First-principles data

rev-vdW-DF2//r2SCAN+rVV10 predicts that the reaction Hf(CH3COO)2* + 2 F* → Hf vacancy + HfF2(CH3COO)2(g) at a top Hf atom (originally bonded to 6 F; already out on the surface, 6.3 Å from its lattice site) on fluorinated monoclinic HfO2(-111), with 18.3 F per nm² (in a rebuilt form of the surface, 1.31 nm² cell) (remark: not checked against measurements; the surface has many rebuilt forms, and lower ones may exist; the surface is metastable, as it has a lower form) has an E_des(etch product) of 2.84 eV.

RPBE//r2SCAN+rVV10 gives the reaction Hf(NH2)3* + F* → Hf vacancy + HfF(NH2)3(g) at a top Hf atom (originally bonded to 6 F) on HfF4 (100) surface (1.52 nm² slab cell) (remark: not checked against measurements) an E_des(etch product) of 1.61 eV.

RPBE//r2SCAN+rVV10 gives the reaction Fe(hfac)2* → Fe vacancy + Fe(hfac)2(g) at a top Fe atom (originally bonded to 5 Cl) on FeCl2 (10-14) surface (1.50 nm² slab cell) (remark: not checked against measurements; includes a rearrangement of the surface; its electronic state is in doubt; the vacancy's form may be peculiar to r2SCAN+rVV10) an E_des(etch product) of -2.30 eV.

HSE06-D3(BJ)//r2SCAN+rVV10 gives the reaction NiI* + Cl* → NiClI(g) at the added Ni atom (originally bonded to 4 Cl) on NiCl2(10-14) + 1 NiCl2 unit (1.44 nm² slab cell) (remark: not checked against measurements) an E_des(etch product) of 1.60 eV.

HSE06-D3(BJ)//r2SCAN+rVV10 gives the reaction Sn(CF3COO)* + 3 F* → Sn vacancy + SnF3(CF3COO)(g) at a top Sn atom (originally bonded to 6 F) on SnF4 (001) surface (1.65 nm² slab cell) (remark: not checked against measurements) an E_des(etch product) of 3.88 eV.

r2SCAN+rVV10 predicts that the reaction Sc(CH3CN)2* + 3 F* → Sc vacancy + ScF3(CH3CN)2(g) at a top Sc atom (originally bonded to 5 F) on ScF3(100) (5-fold-coordinated site) (1.62 nm² slab cell) (remark: not checked against measurements; a state may be metastable; includes a rearrangement of the surface; the vacancy's form may be peculiar to r2SCAN+rVV10) has an E_des(etch product) of 5.48 eV.

ωB97M-V//r2SCAN+rVV10 predicts that the reaction Co(CO)2* + 2 Cl* → CoCl2(CO)2(g) at the added Co atom (originally bonded to 4 Cl) on CoCl2(10-14) + 1 CoCl2 unit (1.49 nm² slab cell) (remark: not checked against measurements; another spin state is close in energy) has an E_des(etch product) of 1.60 eV.

HSE06-D3(BJ)//r2SCAN+rVV10 gives the reaction CoCl* + F* → Co vacancy + CoFCl(g) at a top Co atom (originally bonded to 5 F) on CoF2 (110) surface (1.25 nm² slab cell) (remark: not checked against measurements) an E_des(etch product) of 4.15 eV.

RPBE//r2SCAN+rVV10 predicts that the reaction Cu(OiPr)* → Cu vacancy + Cu(OiPr)(g) at a top Cu atom (originally bonded to 3 Cl) on CuCl (110) surface (1.60 nm² slab cell) (remark: not checked against measurements; the whole slab distorted, so it may not be the real surface) has an E_des(etch product) of 1.64 eV.

rev-vdW-DF2//r2SCAN+rVV10 gives the reaction LaI3* → La vacancy + LaI3(g) at a top La atom (originally bonded to 8 Cl) on LaCl3 (10-10) surface (1.96 nm² slab cell) (remark: not checked against measurements; a state may be metastable) an E_des(etch product) of 4.54 eV.

RPBE//r2SCAN+rVV10 predicts that the reaction Mg(tfac)* + Cl* → Mg vacancy + MgCl(tfac)(g) (tfac = trifluoroacetylacetonate) at a top Mg atom (originally bonded to 5 Cl) on MgCl2 (10-14) surface (1.56 nm² slab cell) (remark: not checked against measurements) has an E_des(etch product) of 1.07 eV.

HSE06-D3(BJ)//r2SCAN+rVV10 predicts that the reaction Si(tfac)4* + 4 H* (on O) → Si vacancy holding 4 H + Si(tfac)4(g) (tfac = trifluoroacetylacetonate) at a top Si atom (originally bonded to 4 O) on a-SiO2 with 1.4 free OH/nm² (1.45 nm² slab cell) (remark: not checked against measurements; a state may be metastable; another Si also takes a fifth neighbour, which the equation doesn't show; crowded by its periodic images; one patch of a glass that a learned potential made; the site is in a strained three-membered ring; the surface is metastable, as it has a lower form) has an E_des(etch product) of 2.44 eV.